Calculated properties

| Crystal | System | Method | Result |
|---|---|---|---|
| h-BN | carbon–silicon defect pair (C(B)–Si(B)), at the measured lattice, charge +1, spin 1/2, about C1 symmetry | PBEsol on HSE06 geometries | net spin on all the B atoms 0.10 electrons; net spin on all the C atoms 0.04 electrons; net spin on all the N atoms 0.32 electrons; net spin on all the Si atoms 0.53 electrons |
| 4H-CSi | boron–germanium defect pair (B(C)–Ge(Si)), 4H polytype, charge 0, spin 1/2, on the hexagonal site of Si and the quasi-cubic site of C, about C1 symmetry | DD-PBE0 on HSE06 geometries | net spin on all the B atoms 0.29 electrons; net spin on all the C atoms 0.52 electrons; net spin on all the Ge atoms 0.06 electrons; net spin on all the Si atoms 0.13 electrons |